Crystal  Space group  Case  Method  Remark  Result  measured
Co1 Ga1  #166  -  PBEsol  -  density 8.820 g/cm3; mean nearest-neighbor separation 2.460 Å; a-axis length 2.717 Å; lattice parameter c 11.37 Å; average Ga-site bond length (12 nearest neighbors) 2.588 Å  -
O5 Ta2  #65  -1.5% [100] uniaxial strain  PET-OMAD-S (machine-learned potential)  -  elastic strain energy 2.306 meV per atom; uniaxial stress (tension positive) -3.573 GPa  -
Br1 In2 N1  #187  -  r²SCAN+rVV10  doubtful  lattice parameter c 18.48 Å  -
Ba2 O6 Ti1 Zr1  #38  -1% [100] uniaxial strain  PBE  -  directionally averaged hole effective mass (harmonic mean) 1.361 m_e; elastic strain energy 1.014 meV per atom; uniaxial stress (tension positive) -2.131 GPa  -
F4 Pd1 Sr1  #140  in the unit cell of BaPdF₄  PBE  -  me* 1.99 m_e  -
spinel TiS₂  -  -  PBE+D3(BJ)  -  polycrystalline P-wave velocity 5.487 km s⁻¹; transverse acoustic velocity vT in polycrystalline form 3.178 km s⁻¹; Debye temperature derived from elastic moduli 397.5 K  TiS2 (P-3m1): Debye temperature 234 K (calorimetric, from T^3 term below 7 K, low-temperature heat capacity)
Al9 Ta2 W1  #69  -  WC  doubtful: it includes the strain energy of another functional's geometry  formation energy per atom -0.2 eV/atom  -
Bi2 Zn3  #224  -  PBE  doubtful: it includes the strain energy of another functional's geometry  formation energy per atom 0.3 eV/atom  -